Relaxed structures from a DFT study of SiCl2I adsorbed on Sc/Si-terminated ScSi(010) (axes c < a < b)

They can include metastable forms and reference structures, such as a clean host or a free molecule. Learned potentials proposed many of the starting structures, and made any amorphous part.

A slab (Cl2ISc32Si33), relaxed in rev-vdW-DF2 with the first 32 atoms held:
68
Lattice="10.8048 0 0 -0.896 10.7675 0 0 0 25" pbc="T T F"
Sc 0.619 0.673 6
Sc 6.022 0.673 6
Sc 3.096 3.365 6
Sc 8.499 3.365 6
Sc 0.171 6.057 6
Sc 5.574 6.057 6
Sc 2.648 8.749 6
Sc 8.051 8.749 6
Si 3.321 0.673 6.562
Si 8.723 0.673 6.562
Si 0.395 3.365 6.562
Si 5.798 3.365 6.562
Si 2.873 6.057 6.562
Si 8.275 6.057 6.562
Si -0.053 8.749 6.562
Si 5.35 8.749 6.562
Si 4.559 2.019 8.182
Si 9.961 2.019 8.182
Si 1.634 4.711 8.182
Si 7.036 4.711 8.182
Si 4.111 7.403 8.182
Si 9.514 7.403 8.182
Si 1.186 10.095 8.182
Si 6.588 10.095 8.182
Sc 1.858 2.019 8.744
Sc 7.26 2.019 8.744
Sc 4.335 4.711 8.744
Sc 9.738 4.711 8.744
Sc 1.41 7.403 8.744
Sc 6.812 7.403 8.744
Sc 3.887 10.095 8.744
Sc 9.289 10.095 8.744
Sc 4.556 2.022 10.941
Sc 9.962 2.02 10.947
Sc 1.625 4.714 10.932
Sc 4.11 7.398 10.94
Sc 9.513 7.401 10.934
Sc 1.187 10.098 10.94
Sc 6.593 10.089 10.927
Sc 7.03 4.71 10.95
Si 1.858 2.018 11.499
Si 7.265 2.022 11.484
Si 4.334 4.714 11.504
Si 9.728 4.708 11.502
Si 1.412 7.41 11.494
Si 6.808 7.399 11.514
Si 3.884 10.084 11.485
Si 9.293 10.093 11.506
Si 6.036 0.643 13.038
Si 3.068 3.39 13.111
Si 8.06 8.744 13.145
Si 2.648 8.765 13.149
Si 0.638 0.677 13.163
Si 8.485 3.37 13.166
Si 5.568 6.047 13.168
Si 0.165 6.062 13.154
Sc 8.702 0.681 13.616
Sc 0.387 3.369 13.589
Sc 2.86 6.068 13.584
Sc 8.272 6.054 13.593
Sc -0.044 8.75 13.588
Sc 3.375 0.716 13.667
Sc 5.772 3.308 13.662
Sc 5.354 8.767 13.682
Si 7.218 0.502 15.912
I 4.769 1.897 16.188
Cl 5.309 9.251 16.223
Cl 7.856 0.792 17.919

A slab (Cl2ISc32Si33), relaxed in rev-vdW-DF2 with the first 32 atoms held:
68
Lattice="10.8048 0 0 -0.896 10.7675 0 0 0 25" pbc="T T F"
Sc 0.619 0.673 6
Sc 6.022 0.673 6
Sc 3.096 3.365 6
Sc 8.499 3.365 6
Sc 0.171 6.057 6
Sc 5.574 6.057 6
Sc 2.648 8.749 6
Sc 8.051 8.749 6
Si 3.321 0.673 6.562
Si 8.723 0.673 6.562
Si 0.395 3.365 6.562
Si 5.798 3.365 6.562
Si 2.873 6.057 6.562
Si 8.275 6.057 6.562
Si -0.053 8.749 6.562
Si 5.35 8.749 6.562
Si 4.559 2.019 8.182
Si 9.961 2.019 8.182
Si 1.634 4.711 8.182
Si 7.036 4.711 8.182
Si 4.111 7.403 8.182
Si 9.514 7.403 8.182
Si 1.186 10.095 8.182
Si 6.588 10.095 8.182
Sc 1.858 2.019 8.744
Sc 7.26 2.019 8.744
Sc 4.335 4.711 8.744
Sc 9.738 4.711 8.744
Sc 1.41 7.403 8.744
Sc 6.812 7.403 8.744
Sc 3.887 10.095 8.744
Sc 9.289 10.095 8.744
Sc 4.558 2.018 10.934
Sc 9.959 2.014 10.933
Sc 1.632 4.711 10.934
Sc 7.042 4.714 10.942
Sc 4.109 7.411 10.946
Sc 9.512 7.398 10.94
Sc 1.185 10.088 10.941
Sc 6.585 10.095 10.937
Si 1.855 2.009 11.484
Si 7.26 2.015 11.498
Si 4.335 4.72 11.492
Si 9.744 4.706 11.499
Si 1.413 7.401 11.517
Si 6.808 7.404 11.495
Si 3.878 10.097 11.517
Si 9.291 10.093 11.491
Si 0.612 0.673 13.134
Si 6.019 0.675 13.148
Si 3.097 3.356 13.062
Si 0.161 6.057 13.147
Si 8.511 3.363 13.151
Si 5.576 6.068 13.156
Si 8.047 8.748 13.154
Si 2.644 8.752 13.171
Sc 8.725 0.67 13.58
Sc 0.419 3.361 13.606
Sc 5.786 3.383 13.601
Sc 8.27 6.054 13.589
Sc 5.352 8.75 13.591
Sc -0.062 8.754 13.589
Sc 3.304 0.706 13.695
Sc 2.877 6.017 13.672
Si 4.44 3.799 15.944
Cl 2.7 5.263 16.148
I 3.009 1.542 16.553
Cl 5.287 4.245 17.84

A slab (Cl2ISc32Si33), relaxed in rev-vdW-DF2 with the first 32 atoms held:
68
Lattice="10.8048 0 0 -0.896 10.7675 0 0 0 25" pbc="T T F"
Sc 0.619 0.673 6
Sc 6.022 0.673 6
Sc 3.096 3.365 6
Sc 8.499 3.365 6
Sc 0.171 6.057 6
Sc 5.574 6.057 6
Sc 2.648 8.749 6
Sc 8.051 8.749 6
Si 3.321 0.673 6.562
Si 8.723 0.673 6.562
Si 0.395 3.365 6.562
Si 5.798 3.365 6.562
Si 2.873 6.057 6.562
Si 8.275 6.057 6.562
Si -0.053 8.749 6.562
Si 5.35 8.749 6.562
Si 4.559 2.019 8.182
Si 9.961 2.019 8.182
Si 1.634 4.711 8.182
Si 7.036 4.711 8.182
Si 4.111 7.403 8.182
Si 9.514 7.403 8.182
Si 1.186 10.095 8.182
Si 6.588 10.095 8.182
Sc 1.858 2.019 8.744
Sc 7.26 2.019 8.744
Sc 4.335 4.711 8.744
Sc 9.738 4.711 8.744
Sc 1.41 7.403 8.744
Sc 6.812 7.403 8.744
Sc 3.887 10.095 8.744
Sc 9.289 10.095 8.744
Sc 4.558 2.014 10.941
Sc 9.959 2.02 10.937
Sc 1.632 4.707 10.933
Sc 7.036 4.712 10.934
Sc 4.109 7.404 10.934
Sc 9.519 7.407 10.942
Sc 1.184 10.09 10.939
Sc 6.586 10.104 10.946
Si 1.859 2.018 11.491
Si 7.252 2.023 11.517
Si 4.332 4.702 11.483
Si 9.737 4.707 11.498
Si 1.417 7.398 11.499
Si 6.813 7.413 11.491
Si 3.891 10.094 11.517
Si 9.286 10.096 11.494
Si 3.089 3.365 13.133
Si 8.497 3.368 13.147
Si 5.575 6.049 13.06
Si 2.638 8.749 13.147
Si 0.616 0.673 13.154
Si 6.017 0.678 13.171
Si 0.183 6.055 13.152
Si 8.053 8.761 13.157
Sc 3.311 0.679 13.589
Sc 8.725 0.675 13.591
Sc 0.398 3.363 13.58
Sc 2.897 6.053 13.607
Sc 8.262 6.076 13.601
Sc -0.058 8.747 13.588
Sc 5.78 3.4 13.696
Sc 5.354 8.711 13.672
Si 6.913 6.494 15.94
Cl 5.171 7.959 16.146
I 5.476 4.239 16.549
Cl 7.756 6.94 17.837

A slab (Cl2ISc32Si33), relaxed in rev-vdW-DF2 with the first 32 atoms held:
68
Lattice="10.8048 0 0 -0.896 10.7675 0 0 0 25" pbc="T T F"
Sc 0.619 0.673 6
Sc 6.022 0.673 6
Sc 3.096 3.365 6
Sc 8.499 3.365 6
Sc 0.171 6.057 6
Sc 5.574 6.057 6
Sc 2.648 8.749 6
Sc 8.051 8.749 6
Si 3.321 0.673 6.562
Si 8.723 0.673 6.562
Si 0.395 3.365 6.562
Si 5.798 3.365 6.562
Si 2.873 6.057 6.562
Si 8.275 6.057 6.562
Si -0.053 8.749 6.562
Si 5.35 8.749 6.562
Si 4.559 2.019 8.182
Si 9.961 2.019 8.182
Si 1.634 4.711 8.182
Si 7.036 4.711 8.182
Si 4.111 7.403 8.182
Si 9.514 7.403 8.182
Si 1.186 10.095 8.182
Si 6.588 10.095 8.182
Sc 1.858 2.019 8.744
Sc 7.26 2.019 8.744
Sc 4.335 4.711 8.744
Sc 9.738 4.711 8.744
Sc 1.41 7.403 8.744
Sc 6.812 7.403 8.744
Sc 3.887 10.095 8.744
Sc 9.289 10.095 8.744
Sc 4.566 2.026 10.934
Sc 9.982 2.022 10.941
Sc 1.638 4.696 10.947
Sc 7.036 4.723 10.94
Sc 4.105 7.402 10.934
Sc 9.493 7.403 10.944
Sc 1.182 10.098 10.93
Sc 6.594 10.097 10.934
Si 1.878 2.007 11.519
Si 7.273 2.026 11.474
Si 4.34 4.714 11.514
Si 9.741 4.714 11.49
Si 1.391 7.394 11.473
Si 6.798 7.416 11.516
Si 3.892 10.103 11.495
Si 9.293 10.095 11.521
Si 2.618 8.736 13.034
Si 6.05 0.702 13.097
Si 8.507 3.37 13.149
Si 0.165 6.045 13.146
Si 0.642 0.677 13.165
Si 3.111 3.344 13.172
Si 5.57 6.077 13.165
Si 8.023 8.757 13.17
Sc 8.728 0.688 13.583
Sc 0.402 3.373 13.593
Sc 5.814 3.369 13.583
Sc 2.857 6.082 13.621
Sc 8.278 6.057 13.586
Sc 3.382 0.611 13.692
Sc -0.041 8.732 13.66
Sc 5.279 8.79 13.686
Si 2.329 7.516 15.901
Cl 0.381 8.691 16.178
I 3.828 9.864 16.239
Cl 2.406 6.793 17.902

A slab (Cl2ISc32Si33), relaxed in rev-vdW-DF2 with the first 32 atoms held:
68
Lattice="10.8048 0 0 -0.896 10.7675 0 0 0 25" pbc="T T F"
Sc 0.619 0.673 6
Sc 6.022 0.673 6
Sc 3.096 3.365 6
Sc 8.499 3.365 6
Sc 0.171 6.057 6
Sc 5.574 6.057 6
Sc 2.648 8.749 6
Sc 8.051 8.749 6
Si 3.321 0.673 6.562
Si 8.723 0.673 6.562
Si 0.395 3.365 6.562
Si 5.798 3.365 6.562
Si 2.873 6.057 6.562
Si 8.275 6.057 6.562
Si -0.053 8.749 6.562
Si 5.35 8.749 6.562
Si 4.559 2.019 8.182
Si 9.961 2.019 8.182
Si 1.634 4.711 8.182
Si 7.036 4.711 8.182
Si 4.111 7.403 8.182
Si 9.514 7.403 8.182
Si 1.186 10.095 8.182
Si 6.588 10.095 8.182
Sc 1.858 2.019 8.744
Sc 7.26 2.019 8.744
Sc 4.335 4.711 8.744
Sc 9.738 4.711 8.744
Sc 1.41 7.403 8.744
Sc 6.812 7.403 8.744
Sc 3.887 10.095 8.744
Sc 9.289 10.095 8.744
Sc 4.558 2.02 10.941
Sc 9.955 2.016 10.942
Sc 1.627 4.717 10.927
Sc 7.038 4.705 10.943
Sc 4.114 7.409 10.942
Sc 9.518 7.399 10.938
Sc 1.191 10.094 10.943
Sc 6.592 10.091 10.935
Si 1.849 2.02 11.486
Si 7.26 2.02 11.503
Si 4.333 4.719 11.486
Si 9.737 4.705 11.511
Si 1.415 7.403 11.511
Si 6.812 7.394 11.495
Si 3.885 10.095 11.503
Si 9.298 10.095 11.495
Si 6.042 0.654 13.126
Si 3.072 3.387 13.052
Si 5.575 6.044 13.15
Si 0.168 6.059 13.146
Si 0.632 0.672 13.15
Si 8.49 3.36 13.169
Si 8.056 8.743 13.156
Si 2.653 8.757 13.169
Sc 3.345 0.719 13.644
Sc 8.732 0.665 13.582
Sc 5.754 3.337 13.644
Sc 8.27 6.055 13.583
Sc 5.358 8.74 13.582
Sc -0.051 8.754 13.583
Sc 0.414 3.366 13.657
Sc 2.874 6.038 13.657
I 4.435 2.132 16.23
Cl 0.753 3.21 16.268
Cl 3.065 5.714 16.268
Si 2.573 3.85 17.417
